Calculated properties

r2SCAN+rVV10 run on Y₃RuSb₆ (space group P1) (remark: the magnetic order is undecided) finished: total magnetic moment per atom = 0.01 μ_B/atom
r2SCAN run on K2NiF4-type Ba2RuO4 (space group I4/mmm) finished: volume = 15.3 Å³ per atom
r2SCAN run on MgB₃N₃Se (space group P1̄) finished: heat of formation = -1.37 eV/atom
r2SCAN+rVV10 run on Cs₂Ni₃Te₄ (space group Ibam) finished: largest atom-resolved magnetic moment = 0.65 Bohr magnetons, Js = 0.02 T, unsigned degree of spin polarisation at EF = 34 %, ferromagnetic stabilization energy relative to the lowest competing magnetic order = -12 meV per magnetic atom